Computed values

[r2SCAN-D4//rev-vdW-DF2] Ti(C10H19BN)Cl3(s), molecular crystal, space group P21/c, Z = 4 in the primitive cell (remark: the same calculation in rev-vdW-DF2 missed its lab check on differences between like compounds): static sublimation energy (no vibrations) = 102.6 kJ/mol, sublimation enthalpy at 298 K (estimated as the static energy minus 2RT) = 97.6 kJ/mol, D4 dispersion part of the static sublimation energy = 60.2 kJ/mol
[hybrid DFT (HSE06)] 4H-carborundum, F-vacancy pair (F(i)–V(Si)), 4H polytype, charge 0, spin 3/2, on the hexagonal site of Si, about Cs symmetry, nucleus: C with 4 Si at 1.88 to 1.89 Å, 2.87 Å from the atom with the most spin, mean of 2 alike (remark: a state with opposed spins is lower; not HSE06's ground state): isotropic ¹³C hyperfine coupling a = 5.46 MHz, axial ¹³C hyperfine coupling b (A∥ = a + 2b) = 1.35 MHz, net spin on the atom (in its Voronoi cell) = 0.036 electrons, net s spin on the atom (in its PAW sphere) = 0.003 electrons, net p spin on the atom (in its PAW sphere) = 0.019 electrons
[LAK on r2SCAN geometries] amorphous InGaZnO4 generated with a cooling rate of 3 K/ps, Zn atom (neighbours O at 1.86, 1.92, 2.06 and 2.08 Å; nearest metal Ga at 2.83 Å; 4.13 Å from the defect) at interstitial H (charge 0; as H on metal; nearest metals In at 2.0 Å, Ga at 2.1 Å, Ga at 2.7 Å, Ga at 2.7 Å and In at 2.8 Å) (remark: a learned potential made the glass; the structure isn't a minimum in HSE06; this form is never the stable one in HSE06): net s spin on the atom (in its PAW sphere) = 0.000 electrons, net p spin on the atom (in its PAW sphere) = 0.003 electrons, net d spin on the atom (in its PAW sphere) = 0.006 electrons
[hybrid DFT (HSE06)] beta-trisilicon tetranitride [P6_3/m], Cd dopant on a Si site (Cd(Si)): distance from the Cd atom to its nearest neighbour, N (charge -1) = 2.04 Å, displacement of the Cd atom from the lattice site (charge -1) = 0.15 Å, distance from the Cd atom to its nearest neighbour, N (charge -2) = 2.06 Å, displacement of the Cd atom from the lattice site (charge -2) = 0.11 Å